Calculated properties

According to GGA-PBE, Al5PAs3Sb (R3m) has a K0 of 65 GPa. According to PET-OMat-S+D3(BJ) (machine-learned potential), Ga3Al5Sb8 (Cm) has a K0 of 51 GPa. At the PET-OMat-S (machine-learned potential) level, B6N3As2P (P31m) shows a K0 of 187 GPa. At the MACE-MPA-0 (machine-learned potential) level, SiGe3 (P-4m2) shows a K0 of 76 GPa.